{"formula": "α-cristobalite SiO2(101) at a hydroxyl coverage of 4.9 nm⁻² (one OH per silanol Si)", "case": "reaction O-Si(SiCl3)Cl(OH)* + H2O → O-Si(SiCl3)(OH)2* + HCl (co-reactant's ligand exchange; following O-H* + Si2Cl6 → O-Si(SiCl3)Cl2* + HCl and then O-Si(SiCl3)Cl2* + H2O → O-Si(SiCl3)Cl(OH)* + HCl; the grafted Si is bonded to one O of the surface; SiCl3 = trichlorosilyl), in-plane supercell area of 1.63 nm²", "xc": "HSE06-D3(BJ)//r²SCAN+rVV10 with a ωB97M-V cluster correction", "remark": "r2SCAN+rVV10 missed its lab check on barriers; a higher saddle may lie on the way; a lower path may exist", "intrinsic activation energy (adsorbed state to transition state) [eV]": 1.34, "transition state energy E_TS referenced to the non-interacting reactants [eV]": 0.59, "ΔE‡_rev (adsorbed products → TS) [eV]": 0.95}
{"formula": "otherwise H-passivated Ge(001)-2×1 surface", "case": "reaction B(C2H5)2* → BH(C2H5)* + C2H4(g) (β-hydride elimination; the group's β H atom goes to the B atom that bore the alkyl) at the two atoms of one dimer (Ge-B(C2H5)2 and Ge-H), A = 2.56 nm² per surface cell", "xc": "RPBE//r²SCAN+rVV10", "remark": "not checked against measurements; a lower path may exist; no saddle was found", "energy barrier [eV]": 1.17}
{"formula": "mono-H-terminated Si(100)-(2×1) (one H bonded to each dimer atom)", "case": "etch step (*Si)2SiI2 + I(g) → (*Si)SiI3 + *Si• (I• breaking the Si-Si back bond; once the site has reacted with 1 HI), surface area of 1.18 nm² per cell", "xc": "RPBE//r²SCAN+rVV10", "remark": "r2SCAN+rVV10 missed its lab check on barriers; a barrierless path may exist; a structure isn't fully relaxed; its electronic state is in doubt; semilocal DFT tends to lower or remove radicals' barriers", "barrier height measured from the adsorbed state [eV]": 0.29, "reverse reaction barrier [eV]": 0.51}
{"formula": "hydroxylated α-Al2O3(0001) surface (15.3 bridging OH nm⁻²)", "case": "reaction O-AlMeCl* + O3 → O-AlCl(CH2-OOOH)* (oxidant's insertion; following O-H* + AlMe2Cl → O-AlMeCl* + CH4; the grafted Al is bonded to one O and two OH of the surface), A = 1.37 nm² per surface cell", "xc": "rev-vdW-DF2//r²SCAN+rVV10", "remark": "not checked against measurements; a barrierless path may exist; one determinant describes ozone poorly", "ΔE‡ (from the adsorbed state) [eV]": 0.55, "relative energy of the transition state (zero = separated reactants) [eV]": 0.07, "E_a,rev [eV]": 2.16, "ΔE‡_overall, largest rise from any state to a subsequent one [eV]": 0.55}